Computed values

We ran HSE06 on W8Ru intermetallic (I4/mmm) and found that its density of states within about 0.2 eV of the Fermi energy is 0.533 states/eV per atom. When a thin film exposing the (10-10) face of HfAgZn intermetallic (slab thickness of about 13 Å, indexed in the ordered cell, Ag atoms nearest the surface replaced with Cd) is calculated with r²SCAN, the density of states within about 0.2 eV of the Fermi energy is 0.717 states/eV per atom. When a (110) slab of hafnium carbide Hf2C (Fd-3m) (8.1 Å thin film) is calculated with PBEsol, the density of states within about 0.2 eV of the Fermi energy is 0.916 states/eV per atom. When a (110) slab of HfTaAg intermetallic (P4/nmm) (14.4 Å thin film) is calculated with HSE06, the density of states within about 0.2 eV of the Fermi energy is 0.673 states/eV per atom. When a (110) slab of WCo2Al intermetallic (P4/mmm) (3.8 Å thin film) is calculated with LDA, the density of states within about 0.2 eV of the Fermi energy is 0.980 states/eV per atom. When the (11-20) surface of Mn4GaC2As (P-6m2) (5.8 Å film) is calculated with PBEsol, the density of states within about 0.2 eV of the Fermi energy is 0.697 states/eV per atom, the spin polarization near the Fermi level is -30.43 % and the largest on-site spin moment is 2.114 Bohr magnetons. We ran PBEsol on a thin film exposing the (0001) face of Mg3YCu3 intermetallic (thickness ≈ 9 Å, indices referred to the ordered cell) and found that its density of states within about 0.2 eV of the Fermi energy is 0.599 states/eV per atom. We ran optB88-vdW on the (110) surface of Y3PdAg2 (P4/mmm) (10.0 Å film) and found that its density of states within about 0.2 eV of the Fermi energy is 0.839 states/eV per atom. When a (101) slab of titanium antimonide Ti3Sb (I4/mcm) (7.0 Å thin film) is calculated with MS-PBEl, the density of states within about 0.2 eV of the Fermi energy is 1.083 states/eV per atom. When a (11-20) slab of manganese palladium sulfide MnPdS2 (R-3m) (7.8 Å thin film) is calculated with vdW-DF2, the density of states within about 0.2 eV of the Fermi energy is 0.580 states/eV per atom, the spin polarization near the Fermi level is -2.43 % and the largest on-site spin moment is 3.669 Bohr magnetons. We ran HISS on the zirconium niobium carbide ZrNb3C3 (R3m) and found that its density of states within about 0.2 eV of the Fermi energy is 0.589 states/eV per atom. We ran OFR2 on a (110) slab of zirconium tin telluride ZrSnTe4 (Imma) (14.0 Å thin film) and found that its density of states within about 0.2 eV of the Fermi energy is 0.292 states/eV per atom. We ran HSE06 on a (100) slab of LaRhGa intermetallic (P4/nmm) (6.4 Å thin film) and found that its density of states within about 0.2 eV of the Fermi energy is 0.526 states/eV per atom. We ran r²SCAN on a (110) slab of Zr5Ru intermetallic (P4/mmm) (6.9 Å thin film) and found that its density of states within about 0.2 eV of the Fermi energy is 1.162 states/eV per atom. When Bi2 Sb1 Te1(10-10) surface (R-3m) (8.0 Å thin film) is calculated with HSEsol (remark: doubtful), the density of states within about 0.2 eV of the Fermi energy is 0.375 states/eV per atom. We ran r²SCAN on the (100) surface of CoPt5 (Cmmm) (7.7 Å film) and found that its density of states within about 0.2 eV of the Fermi energy is 1.008 states/eV per atom, its spin polarization near the Fermi level is -8.10 % and its largest on-site spin moment is 2.350 Bohr magnetons. We ran LDA on a (11-20) slab of magnesium yttrium copper germanide Mg2YCu2Ge2 (R-3m) (8.4 Å thin film) and found that its density of states within about 0.2 eV of the Fermi energy is 0.272 states/eV per atom. When a (11-20) slab of barium ruthenium oxide BaRu2O6 (P-31m) (10.6 Å thin film) is calculated with v2-sregTM, the density of states within about 0.2 eV of the Fermi energy is 0.513 states/eV per atom. We ran r²SCAN on a (101) slab of ScV2Ga4 intermetallic (I4/mmm) (12.0 Å thin film) and found that its density of states within about 0.2 eV of the Fermi energy is 0.697 states/eV per atom. We ran HSE12 on a thin film exposing the (001) face of Pd4Au5 intermetallic (parent-cubic {100} orientation, thickness of about 12 Å, with replacement of the outermost gold by silver) and found that its density of states within about 0.2 eV of the Fermi energy is 0.256 states/eV per atom. We ran AM05 on a (001) slab of LaAuIn intermetallic (Pnma) (12.3 Å thin film) and found that its density of states within about 0.2 eV of the Fermi energy is 0.727 states/eV per atom. When a (010) slab of niobium titanium carbide NbTi5C6 (C2/m) (13.8 Å thin film) is calculated with r²SCAN, the density of states within about 0.2 eV of the Fermi energy is 0.277 states/eV per atom. We ran r²SCAN on ScTaN2 (P63/mmc) and found that its density of states within about 0.2 eV of the Fermi energy is 0.019 states/eV per atom. When the (101) surface of RhNi2Zn3 (P4/mmm) (11.0 Å film) is calculated with HSE06, the density of states within about 0.2 eV of the Fermi energy is 0.332 states/eV per atom. We ran BEEF-vdW on the (100) surface of LaRh4Ge2 (P42/mnm) (11.6 Å film) and found that its density of states within about 0.2 eV of the Fermi energy is 0.679 states/eV per atom. When ordered SnAs0.8P0.2 (I4/mmm) is calculated with BEEF-vdW (remark: doubtful), the density of states within about 0.2 eV of the Fermi energy is 0.418 states/eV per atom. When a thin film exposing the (10-10) face of C1 Hf1 Nb1 Sn1 (ca. 8 Å thick, outermost tin exchanged for germanium) is calculated with HISS, the density of states within about 0.2 eV of the Fermi energy is 0.453 states/eV per atom. When a thin film exposing the (110) face of TiRu intermetallic (ca. 9 Å thick, outermost titanium exchanged for tantalum) is calculated with WC, the density of states within about 0.2 eV of the Fermi energy is 0.576 states/eV per atom. When a (001) film of NiSi (about 11 Å thick, with Hf for the outermost Ni) is calculated with PBEsol, the density of states within about 0.2 eV of the Fermi energy is 0.387 states/eV per atom. When a (010) slab of Ti2Pt3 intermetallic (Cmcm) (9.5 Å thin film) is calculated with vdW-DF3-opt2, the density of states within about 0.2 eV of the Fermi energy is 0.773 states/eV per atom. We ran rev-vdW-DF2 on Ge2 Si2 Ti5 W1(100) surface (Cmmm) (7.1 Å thin film) and found that its density of states within about 0.2 eV of the Fermi energy is 0.980 states/eV per atom. We ran v2-sregTM on TaRuCo2 intermetallic (I4/mmm) and found that its density of states within about 0.2 eV of the Fermi energy is 0.726 states/eV per atom and its average Fermi velocity is 3.305 10⁵ m/s.